{"formula": "amorphous TiO2 with 4.1 OH per nm² plus the O-MoO2Cl* groups left by O-H* + MoO2Cl2 → O-MoO2Cl* + HCl", "case": "reaction MoO2Cl* + H2 → MoHO2* + HCl, in-plane cell area 1.46 nm², pressure of the gas 10 Pa", "xc": "transition-state theory on ωB97M-V//r2SCAN+rVV10", "remark": "not checked against measurements; one patch of a glass that a learned potential made; the precursor's own reaction is doubtful", "Arrhenius parameter Ea for the rate constant from the adsorbed state at 250 °C [eV]": 1.38, "log10 of the surface reaction rate constant relative to the adsorbed state, k in s⁻¹, T = 250 °C": -4.1, "log10 of the rate constant of the reverse reaction in s⁻¹ at 250 °C": 4.6, "Arrhenius activation energy for desorption of the gaseous product at 250 °C [eV]": 0.31, "common logarithm of k_des in s⁻¹ for the volatile product at 250 °C": 12.1, "log10 of the reaction probability at 250 °C": -16.4}
{"formula": "a-HfO2 with a surface OH coverage of 6.7 per nm²", "case": "reaction OH* + EtSH → SEt* + H2O (EtSH = ethanethiol), in-plane cell area 1.19 nm², pressure of the gas 10 Pa", "xc": "transition-state theory on ωB97M-V//r2SCAN+rVV10", "remark": "r2SCAN+rVV10 missed its lab check on sticking probabilities; an approximate top, which may be no true saddle; one patch of a glass that a learned potential made", "Arrhenius parameter Ea for the rate constant from the adsorbed state at 250 °C [eV]": 0.53, "log10 of the surface reaction rate constant relative to the adsorbed state, k in s⁻¹, T = 250 °C": 7.1, "log10 of the rate constant of the reverse reaction in s⁻¹ at 250 °C": 9.0, "log10 of the reaction probability at 250 °C": -2.5}
{"formula": "amorphous Si3N4 with 4.3 NH2 and 4.3 NH per nm²", "case": "reaction [C4H10O3Si]H* + Ru(EtCp)2 → [C4H10O3Si]Ru(EtCp)* + EtCpH (Ru(EtCp)2 = bis(ethylcyclopentadienyl)ruthenium) at a full inhibitor layer of butyltrihydroxysilane (bound by Si(nBu)(OH)3 + NH2* → SiC4H11O3* + NH3; 3.4 per nm²), less one molecule per cell,, 1.16 nm² cell, gas at 10 Pa", "xc": "transition-state theory on HSE06-D3(BJ)//r2SCAN+rVV10", "remark": "not checked against measurements; its edge-sharing tetrahedra may be unusually reactive; one patch of a glass that a learned potential made; the reference layer relaxed to a lower form; the slab has a lower form; with estimated vibrations", "Arrhenius parameter Ea for the rate constant from the adsorbed state at 250 °C [eV]": 2.44, "log10 of the surface reaction rate constant relative to the adsorbed state, k in s⁻¹, T = 250 °C": -10.6, "log10 of the rate constant of the reverse reaction in s⁻¹ at 250 °C": 5.5, "Arrhenius activation energy for desorption of the gaseous product at 250 °C [eV]": 1.57, "common logarithm of k_des in s⁻¹ for the volatile product at 250 °C": 3.3, "log10 of the forward rate per site in s⁻¹ at 250 °C, ignoring the reverse reaction": -13.4}
{"formula": "clean (111) facet of Cu", "case": "reaction HfCp(NMe2)3 → C11H22HfN3* + H* (by C-H scission; HfCp(NMe2)3 = (cyclopentadienyl)tris(dimethylamido)hafnium) at a full inhibitor layer of 1,3-dimethylimidazol-2-ylidene (bound by IMe → C5H7N2* + ½ H2; 3.4 per nm²), in-plane cell area 1.48 nm², pressure of the gas 10 Pa", "xc": "transition-state theory on optB88-vdW//r2SCAN+rVV10", "remark": "not checked against measurements; the inhibitors move aside, over an unknown barrier; with estimated vibrations", "Arrhenius parameter Ea for the rate constant from the adsorbed state at 250 °C [eV]": 1.84, "log10 of the surface reaction rate constant relative to the adsorbed state, k in s⁻¹, T = 250 °C": -5.0, "log10 of the reaction probability at 250 °C": -15.4}
{"formula": "a-Al2O3 with a surface OH coverage of 7.2 per nm²", "case": "reaction C2H5O* + H2 → EtOH + H* at a full inhibitor layer of ethanol (bound by EtOH + OH* → C2H5O* + H2O; 5.4 per nm²), in-plane cell area 1.11 nm², pressure of the gas 10 Pa", "xc": "transition-state theory on rev-vdW-DF2//r2SCAN+rVV10", "remark": "r2SCAN+rVV10 missed its lab check on layers' densities and losses; one patch of a glass that a learned potential made; the reference surface relaxed to a lower form; the slab has a lower form", "Arrhenius parameter Ea for the rate constant from the adsorbed state at 250 °C [eV]": 1.40, "log10 of the surface reaction rate constant relative to the adsorbed state, k in s⁻¹, T = 250 °C": -2.1, "log10 of the rate constant of the reverse reaction in s⁻¹ at 250 °C": 12.6, "Arrhenius activation energy for desorption of the gaseous product at 250 °C [eV]": 0.58, "common logarithm of k_des in s⁻¹ for the volatile product at 250 °C": 12.5, "log10 of the reaction probability at 250 °C": -16.9}
{"formula": "bare Ru(0001)", "case": "reaction [C6H13S]* + HfCl4 → Cl* + [C6H13S]HfCl3 at a full inhibitor layer of hexanethiol (bound by HexSH → C6H13S* + ½ H2; 5.7 per nm²), 1.57 nm² cell, gas at 10 Pa", "xc": "transition-state theory on rev-vdW-DF2//r2SCAN+rVV10", "remark": "not checked against measurements; from a constrained structure, not a true saddle; the top may be a constrained point on the way into the layer; with estimated vibrations", "Arrhenius parameter Ea for the rate constant from the adsorbed state at 250 °C [eV]": 3.02, "log10 of the surface reaction rate constant relative to the adsorbed state, k in s⁻¹, T = 250 °C": -17.0, "log10 of the reaction probability at 250 °C": -32.1}
{"formula": "product surface of O-H* + WF6 → O-WF5* + HF on methylated amorphous SiO2 (a model for SiOCH with 2.8 Si-CH3 and 1.4 OH per square nanometer)", "case": "reaction WF5* + H2 → WHF4* + HF, in-plane cell area 1.45 nm², pressure of the gas 10 Pa", "xc": "transition-state theory on r2SCAN+rVV10", "remark": "not checked against measurements; one patch of a glass that a learned potential made; the slab may have a lower form", "Arrhenius parameter Ea for the rate constant from the adsorbed state at 250 °C [eV]": 1.73, "log10 of the pre-exponential factor for the reaction from the adsorbed state in s⁻¹ at 250 °C": 9.4, "log10 of the surface reaction rate constant relative to the adsorbed state, k in s⁻¹, T = 250 °C": -7.2, "log10 of the rate constant of the reverse reaction in s⁻¹ at 250 °C": 9.5, "Arrhenius activation energy for desorption of the gaseous product at 250 °C [eV]": 0.32, "lg(A/s⁻¹), desorption of the gaseous product, T = 250 °C": 15.8}
{"formula": "amorphous MoO3 with 4.1 OH per nm² (a model of molybdenum's native oxide)", "case": "reaction O-H* + MoCl5 → O-MoCl4* + HCl at a full inhibitor layer of aniline (bound by aniline + OH* → C6H6N* + H2O; 2.7 per nm²), less one molecule per cell,, 1.46 nm² cell, gas at 10 Pa", "xc": "transition-state theory on HSE06-D3(BJ)//r2SCAN+rVV10", "remark": "not checked against measurements; from a constrained structure, not a true saddle; one patch of a glass that a learned potential made; the constraint may raise the top; with estimated vibrations", "Arrhenius parameter Ea for the rate constant from the adsorbed state at 400 °C [eV]": 0.89, "log10 of the surface reaction rate constant relative to the adsorbed state, k in s⁻¹, T = 400 °C": 6.5, "log10 of the rate constant of the reverse reaction in s⁻¹ at 400 °C": 9.0, "log10 of the reaction probability at 400 °C": 0.0}
{"formula": "clean (110) facet of W", "case": "reaction MoCl5 → MoCl4* + Cl* at a full inhibitor layer of trimethoxy(phenyl)silane (bound by SiPh(OMe)3 → SiC9H13O3* + ½ H2; 1.3 per nm²), less one molecule per cell,, in-plane cell area 1.48 nm², pressure of the gas 10 Pa", "xc": "transition-state theory on r2SCAN+rVV10", "remark": "not checked against measurements; an unconfirmed saddle; with estimated vibrations", "Arrhenius parameter Ea for the rate constant from the adsorbed state at 400 °C [eV]": 0.20, "log10 of the pre-exponential factor for the reaction from the adsorbed state in s⁻¹ at 400 °C": 13.2, "log10 of the surface reaction rate constant relative to the adsorbed state, k in s⁻¹, T = 400 °C": 11.7, "log10 of the forward rate per site in s⁻¹ at 400 °C, ignoring the reverse reaction": 4.1}
{"formula": "TiN(100) (clean surface)", "case": "reaction RuO4 → RuO3* + O* at a full inhibitor layer of butanethiol (bound by BuSH → C4H9S* + ½ H2; 5.6 per nm²), less one molecule per cell,, in-plane cell area 1.78 nm², pressure of the gas 10 Pa", "xc": "transition-state theory on optB88-vdW//r2SCAN+rVV10", "remark": "not checked against measurements; from a constrained structure, not a true saddle; its electronic state is in doubt; the adsorbed precursor is ionized, so this holds only at about one per cell; the inhibitors move aside, over an unknown barrier; the reference layer relaxed to a lower form; the top may be a constrained point on the way into the layer; with estimated vibrations", "Arrhenius parameter Ea for the rate constant from the adsorbed state at 250 °C [eV]": 0.55, "log10 of the surface reaction rate constant relative to the adsorbed state, k in s⁻¹, T = 250 °C": 6.8}
{"formula": "clean (111) facet of Pt", "case": "reaction Hf(NMe2)4 → C8H23HfN4* + H* (by C-H scission; Hf(NMe2)4 = tetrakis(dimethylamido)hafnium) at a full inhibitor layer of 3-hexyne (bound by hexyne → C6H9* + ½ H2; 3.0 per nm²), in-plane cell area 1.67 nm², pressure of the gas 10 Pa", "xc": "transition-state theory on rev-vdW-DF2//r2SCAN+rVV10", "remark": "not checked against measurements; with estimated vibrations", "Arrhenius parameter Ea for the rate constant from the adsorbed state at 250 °C [eV]": 1.34, "log10 of the surface reaction rate constant relative to the adsorbed state, k in s⁻¹, T = 250 °C": -3.7, "log10 of the reaction probability at 250 °C": -17.6}
{"formula": "hydroxylated monoclinic ZrO2(-111), with 4.5 bridging OH per nm²", "case": "reaction HfI4 → HfI3* + I*, 1.33 nm² cell, gas at 10 Pa", "xc": "transition-state theory on r2SCAN+rVV10", "remark": "this method missed its lab check on sticking probabilities; includes a rearrangement of the surface", "Arrhenius parameter Ea for the rate constant from the adsorbed state at 250 °C [eV]": 0.47, "log10 of the pre-exponential factor for the reaction from the adsorbed state in s⁻¹ at 250 °C": 12.4, "log10 of the surface reaction rate constant relative to the adsorbed state, k in s⁻¹, T = 250 °C": 7.8, "log10 of the forward rate per site in s⁻¹ at 250 °C, ignoring the reverse reaction": 3.9}
{"formula": "a-Ta2O5 with a surface OH coverage of 4.7 per nm²", "case": "reaction O-[C3H9Si]* + HfCl4 → O-HfCl3* + [C3H9Si]Cl at a full inhibitor layer of (dimethylamino)trimethylsilane (bound by SiMe3(NMe2) + H* → SiC3H9* + C2H7N; 3.9 per nm²), in-plane cell area 1.27 nm², pressure of the gas 10 Pa", "xc": "transition-state theory on optB88-vdW//r2SCAN+rVV10", "remark": "not checked against measurements; a higher saddle may lie on the way; one patch of a glass that a learned potential made; the slab has a lower form; with estimated vibrations", "Arrhenius parameter Ea for the rate constant from the adsorbed state at 250 °C [eV]": 2.44, "log10 of the surface reaction rate constant relative to the adsorbed state, k in s⁻¹, T = 250 °C": -11.4, "log10 of the rate constant of the reverse reaction in s⁻¹ at 250 °C": 1.3, "log10 of the reaction probability at 250 °C": -23.2}
{"formula": "clean (110) facet of Mo", "case": "reaction MoCl5 → MoCl4* + Cl* at a full inhibitor layer of diethyl sulfide (bound by Et2S → C2H5S* + C2H5*; 2.6 per nm²), less one molecule per cell,, in-plane cell area 1.54 nm², pressure of the gas 10 Pa", "xc": "transition-state theory on r2SCAN+rVV10", "remark": "not checked against measurements; an unconfirmed saddle; the inhibitors move aside, over an unknown barrier; the reference layer relaxed to a lower form; with estimated vibrations", "Arrhenius parameter Ea for the rate constant from the adsorbed state at 400 °C [eV]": 0.26, "log10 of the pre-exponential factor for the reaction from the adsorbed state in s⁻¹ at 400 °C": 13.2, "log10 of the surface reaction rate constant relative to the adsorbed state, k in s⁻¹, T = 400 °C": 11.3, "log10 of the rate constant of the reverse reaction in s⁻¹ at 400 °C": 11.1, "log10 of the forward rate per site in s⁻¹ at 400 °C, ignoring the reverse reaction": 4.1}